First-principles data

When vacancy-compensated Gd-doped ZrO2 (monoclinic, P21/c) with 12.5% Gd on cation sites and 3.12% vacancies on O sites (on a (001) polar-phase template at 0% epitaxial strain, in its own energetically favored orientation, one Zr28Gd4O62 quasirandom configuration) is calculated with r²SCAN+rVV10 (remark: not checked against measurements; a more distorted form of the stress-free polar phase is lower), the ΔE relative to the polar Pca2_1 film is -19.7 meV per formula unit.

When an As atom (bonded to 3 C, and to Cu of the surface) of intact adsorbed AsMe3 on adsorbate-free Cu(111) (coverage = 1.14/nm2) is calculated with RPBE ΔSCF on r²SCAN+rVV10 geometries (remark: not checked against measurements), the core-level As 3d5/2 binding-energy shift (relative to As bonded to 3 C in gaseous AsMe3, after adding the adsorbate-free surface's work function) is -0.57 eV.

When the Si_Zr–La_Zr pair in monoclinic ZrO2 (P2_1/c) (charge 0, spin 1/2, about C1 symmetry, nucleus: O with 3 Zr at 2.03 to 2.14 Å, 2.66 Å from the atom with the most spin) is calculated with DD-PBE0 on HSE06 geometries (remark: a lower, rearranged state exists), the isotropic hyperfine interaction with the oxygen-17 nucleus is -7.96 MHz, the axial component of the ¹⁷O hyperfine tensor, (A∥ − A_iso)/2 is -6.72 MHz, the eQV_zz/h at the ¹⁷O nucleus is -0.48 MHz and the ∫(ρ↑ − ρ↓) dV over the atom's Voronoi cell is 0.039 electrons.

When Al(C2H5)3F* + ZrF3* → Al(C2H5)2F* + Zr(C2H5)F3* on the Al-terminated D023 ZrAl3(110) surface is calculated with harmonic transition-state theory on optB88-vdW//rev-vdW-DF2 (remark: the same calculation in rev-vdW-DF2 missed its lab check on barriers; the path's real top is probably higher; only an estimate, as no saddle converged), the base-10 logarithm of the per-site forward rate constant in s⁻¹ at 200 °C and unit coverages is 10.8, the base-10 logarithm of the per-site forward rate constant in s⁻¹ at 300 °C and unit coverages is 11.1, the base-10 logarithm of the per-site forward rate constant in s⁻¹ at 400 °C and unit coverages is 11.3 and the log10 kb (s⁻¹ per site, unit coverages) at 300 °C is 5.5.

When the bond-breaking step CH2CHCHCH2* → CH2CHCCH2* + H* on oxygen-precovered rhodium (211), 5.6 O nm⁻² (supercell area of 1.07 nm²) is calculated with harmonic transition-state theory on RPBE//rev-vdW-DF2 (remark: the layer rearranges into a higher form than its reference, and a lower one may exist; the search may have missed a lower arrangement of the layer; any barrier to entering the layer is left out), the log10(sr) at 300 °C, with sr the reactive sticking coefficient without blocking by the layer is -8.1.

We ran LAK on r²SCAN geometries on an In atom (bonded to 5 O; 3.53 Å from the defect) at an O vacancy (charge +2; the missing O was bonded to 1 In and 2 Ga; nearest metals Ga at 2.1 Å, Ga at 2.2 Å, In at 2.3 Å, Ga at 3.2 Å and In at 3.5 Å) in amorphous In-Ga-O with In:Ga = 2:1 (remark: such values missed their lab check, which had only other elements; a learned potential made the glass) and found that its C_Q (e²qQ/h) of ¹¹⁵In is 300 MHz.

We ran LDA on a bilayer of WSiGeN4 (N-Si-N-W-N-Ge-N from the bottom) on MoSi2N4 in AbBcBbA CbBaBbC stacking (stacking listed bottom to top, anions in uppercase, layers strained to a common in-plane lattice constant) (remark: not checked against measurements) and found that its calculated band gap Eg is 1.4 eV.

We ran harmonic transition-state theory on r²SCAN+rVV10//rev-vdW-DF2 on the reaction CCHCHCHCC* → CCHCHCHC* + C* on Pt(111) (remark: the same calculation in rev-vdW-DF2 missed its lab check on barriers) and found that its log10(k1/s⁻¹), forward step, T = 200 °C is 1.2, its log10(k1/s⁻¹), forward step, T = 300 °C is 3.3, its log10(k1/s⁻¹), forward step, T = 400 °C is 4.7 and its log10 kb (s⁻¹ per site, unit coverages) at 300 °C is -2.7.

We ran PBEsol on r²SCAN geometries on an Ga atom inserted into amorphous TiB2 (largest interstitial voids as initial sites, relaxed, arithmetic mean over sites) (remark: the same calculation in r2SCAN missed its lab check; a learned potential made the glass; other atoms move most in some hops; the glass settled further at some sites; single hops understate the barrier to diffusion) and found that its lowest barrier for a single hop is 1.65 eV.

We ran r²SCAN on the point defect Pt_i in ordered Ga0.125Al0.875N (Cm) (alloy with ordered site occupancies) (remark: the spin is unsure; a lower state may be missing) and found that its N_unpaired (q = +4) is 0.0, its N_unpaired (q = +3) is 1, its N_unpaired (q = +2) is 0.0, its N_unpaired (q = +1) is 1, its N_unpaired (q = 0) is 0.0 and its N_unpaired (q = -1) is 1.

When the band of the bend of CH bonded to two C and two Ru (the 3rd highest in wavenumber of 3 such; 2 modes per cell) at the reacting site after the step RuCp2 → C10H9Ru* + H* (RuCp2 dissociates at a C-H bond of a ring) on adsorbate-free Ru(0001) (1.0 nm² surface cell) is calculated with r²SCAN+rVV10 (remark: such values missed their lab check in r2SCAN+rVV10; the product may have lower forms), the minimum harmonic wavenumber among the band's modes is 736 1/cm and the upper end of the band's harmonic frequency range is 751 1/cm.

When the reaction SiH3CH3* → CH3* + SiH3* on Si-terminated MnP-type RhSi(011) (axes b < a < c) precovered with 20.2 Rh per nm² (1.58 nm² cell) is calculated with harmonic transition-state theory on optB88-vdW//rev-vdW-DF2 (remark: the same calculation in rev-vdW-DF2 missed its lab check on clean surfaces' barriers; it may split as it lands; the path may rise further; only an estimate, as no saddle converged; further bonds break past the saddle), the log10(k1/s⁻¹), forward step, T = 200 °C is 12.1, the log10(k1/s⁻¹), forward step, T = 300 °C is 12.1 and the log10(k1/s⁻¹), forward step, T = 400 °C is 12.2.

When gaseous Cu(hfac)2 (name: bis(hexafluoroacetylacetonato)copper) is calculated with B2GP-PLYP-D3(BJ)//ωB97X-D3(BJ) (remark: not checked against measurements; the double hybrid and the other functionals disagree), the E(neutral) − E(anion) with both at the neutral equilibrium geometry is 2.71 eV.

When an O atom (neighbours Ga at 1.84 Å (which has 4 O), Zn at 1.94 Å (4 O), Zn at 1.97 Å (4 O), In at 2.52 Å (6 O)) in melt-quenched amorphous InGaZnO4 (quench rate 270 K/ps) (quenched, defect-free, sample ID 5, 1 eV broadening applied, energy calibrant: measured ZnO peak) is calculated with LAK with a full core hole on r²SCAN geometries (remark: such values missed their lab check; a learned potential made the glass), the leading-edge position of the O K-edge XAS at σ_abs = 0.25 Mb is 532.48 eV, the centroid energy of the O K-edge absorption spectrum between 528 and 548 eV is 538.31 eV, the photon energy of the 1st of 2 absorption maxima at the oxygen K edge is 535.0 eV and the E_peak (O K-edge XAS, 2nd of 2 peaks) is 545.2 eV.

We ran r²SCAN+rVV10 on rescaled rev-vdW-DF2 geometries on interstitial N in the subsurface of Si-terminated NbSi2(10-12) (areal nitrogen concentration 1.0 nm⁻², lowest-energy configuration with the atom in the first 2.15 Å below the surface) (remark: the same calculation in rev-vdW-DF2 missed its lab check on pure metals) and found that its absorption energy of N relative to NH3(g) − 3/2 H2(g) (negative = exothermic) is 1.07 eV and its energy difference ΔE with respect to N at the surface adsorption site is 1.39 eV.

We ran G0W0@ωB97X-D3(BJ)//ωB97X-D3(BJ) on gaseous Zr(NMe2)3(O2CH) (name: tris(dimethylamido)(formato)zirconium) (remark: not checked against measurements) and found that its BE of occupied level 19 (levels counted from the highest, degeneracies grouped) is 22.7 eV, its BE of occupied level 20 (levels counted from the highest, degeneracies grouped) is 26.9 eV, its BE of occupied level 21 (levels counted from the highest, degeneracies grouped) is 30.2 eV, its BE of occupied level 22 (levels counted from the highest, degeneracies grouped) is 33.0 eV and its BE of occupied level 23 (levels counted from the highest, degeneracies grouped) is 36.2 eV.